Calculated properties

According to PBEsol ΔSCF on r²SCAN+rVV10 geometries, a surface Zr atom (bonded to 6 O, and to P of the adsorbate; 1.1 Å below the adsorbate-free surface's top heavy atom) beside intact adsorbed PH3 on bare monoclinic-phase ZrO₂ (1̄11) substrate (coverage 0.75 per nm²) (remark: its lab check passed, but had no case like this; less sure for a transition metal in a compound) has a zirconium 3d5/2 core-electron binding energy shift (ΔCEBE) from the same level in the substrate of 0.10 eV.